Simulation summary

According to r2SCAN, TaReO6 (P21) has a ΔH_f of -2.27 eV/atom.
According to r2SCAN, PdGa2 (Im-3m, #229) has a ΔH_f of -0.40 eV/atom.
According to r2SCAN, Zr3Fe5Al (P6_3/mmc, #194) has a ΔH_f of -0.27 eV/atom.
At the PBEsol level, Ti16Ru15Sb (Fm-3m, #225) shows a ΔH_f of -0.68 eV/atom.
At the HSE06+D3 level, Pt2BP7F24 (Pm) shows a ΔH_f of -2.42 eV/atom.
At the r2SCAN level, ordered Hf0.5Zr0.5O2 (Pban, #50) shows a ΔH_f of -3.73 eV/atom.
At the r²SCAN+rVV10 level, ordered Cs0.5Rb0.5ScO2 (Pc, #7) shows a ΔH_f of -2.95 eV/atom.
At the r²SCANh level, Ta7V7WPoO40 (Cm) shows a ΔH_f of -2.68 eV/atom.
According to r2SCAN, La6Mg23 (Fm-3m, #225) has a ΔH_f of -0.11 eV/atom.
At the r²SCAN+rVV10 level, I-copper tungsten sulfide shows a ΔH_f of -0.53 eV/atom.
According to r2SCAN, Y5AlTe4 (C2/m, #12) has a ΔH_f of -1.34 eV/atom.
According to r2SCAN, Li4Ta3Mo4Re3N16 (Amm2, #38) has a ΔH_f of -0.87 eV/atom.
According to r²SCAN+rVV10, CrGeO5 (Pc, #7) has a ΔH_f of -1.67 eV/atom.
At the r2SCAN level, Ni9Be3Si4 (Pm-3m, #221) shows a ΔH_f of -0.48 eV/atom.
According to r²SCAN+rVV10, CsMgSc23Hf6Se32S16 (P2/m, #10) has a ΔH_f of -1.91 eV/atom.
According to r²SCAN+rVV10, TlNb3O8 (P2_1/m, #11) has a ΔH_f of -2.68 eV/atom.
At the r2SCAN level, Zn3Ga4N6 (P63mc) shows a ΔH_f of -0.37 eV/atom.
According to r2SCAN, Tl12Ru12O41 (P3m1, #156) has a ΔH_f of -1.05 eV/atom.
At the r²SCAN+rVV10 level, OsP4 (P-1) shows a ΔH_f of -0.25 eV/atom.
At the r²SCAN+U level, CuCoO2 (P6_3/mmc, #194) shows a ΔH_f of -1.06 eV/atom.
According to HSE06, NaSr2AsO4 (Pmn21) has a ΔH_f of -2.23 eV/atom.
According to r²SCAN+U, VAsO3 (Pnma, #62) has a ΔH_f of -1.84 eV/atom.
According to r²SCAN+rVV10, RbKAgSeCl (P6_3mc, #186) has a ΔH_f of -1.39 eV/atom.
Experimentally, InS (Pnnm) has a formation enthalpy of -138.1 kJ/mol, or -0.7157 eV/atom (298.15 K). At the r2SCAN level, InS (Pnnm) shows a ΔH_f of -0.70 eV/atom.
According to r2SCAN, HfTi2SiC2 (P6_3/mmc, #194) has a ΔH_f of -0.92 eV/atom.
According to r2SCAN, EuAg23MgAl7F48 (P1, #1) has a ΔH_f of -2.34 eV/atom.
At the r2SCAN level, Ti2NbTc2 (R-3m, #166) shows a ΔH_f of -0.43 eV/atom.
At the r²SCAN+D4 level, ordered TaTe0.25SeS0.75 (R3m, #160) shows a ΔH_f of -0.98 eV/atom.
At the HSE06 level, KZn2ScSe4 (P-3m1) shows a ΔH_f of -1.31 eV/atom.
According to r2SCAN, Na3GaO3 (P2_1/c, #14) has a ΔH_f of -1.80 eV/atom.
At the r²SCAN+rVV10 level, TlO(OH) (Pmn21) shows a ΔH_f of -0.94 eV/atom.
At the r2SCAN level, Ag3SiH2I3 (P2_1/m, #11) shows a ΔH_f of -0.14 eV/atom.